Formula & Method & Remark & log10 of the high-pressure-limit rate constant (cm³ molecule⁻¹ s⁻¹) at 100 °C & log10 of the high-pressure-limit rate constant (cm³ molecule⁻¹ s⁻¹) at 200 °C & log10 of the high-pressure-limit rate constant (cm³ molecule⁻¹ s⁻¹) at 300 °C & log10 of the high-pressure-limit rate constant (cm³ molecule⁻¹ s⁻¹) at 400 °C \\
\hline
gas-phase protonolysis of CpTa(CO)4 by PH$_{3}$, giving Ta(PH$_{2}$)(CO)$_{4}$ and CpH & transition-state theory with Eckart tunneling on PW6B95-D3(BJ)//ωB97X-D3(BJ) & the same calculation in ωB97M-V missed its lab check on rates & -42.8 & -36.6 & -32.5 & -29.6 \\
gas-phase reaction In(CH$_{3}$)$_{3}$ + HBr → In(CH$_{3}$)$_{2}$Br + CH$_{4}$ & transition-state theory with Eckart tunneling on r2SCAN-D4//ωB97X-D3(BJ) & the same calculation in ωB97M-V missed its lab check on rates & -11.7 & -12.0 & -12.2 & -12.3 \\
the gas-phase protolysis Ti(CH3)Cl3 + N2H4 → Ti(NH2NH)Cl3 + CH4 & transition-state theory with Eckart tunneling on CCSD(T)//ωB97X-D3(BJ) & the same calculation in ωB97M-V missed its lab check on rates; its basis overbinds saddles with such heavy atoms, so the barrier is probably too low & -18.0 & -17.4 & -17.0 & -16.7 \\
gas-phase protolysis ScCp3 + CH3OH → Sc(CH3O)Cp2 + CpH & transition-state theory with Eckart tunneling on r2SCAN-D4//ωB97X-D3(BJ) & the same calculation in ωB97M-V missed its lab check on rates; overstated, as the saddle lies below the reactants & -9.5 & -10.0 & -10.6 & -11.1 \\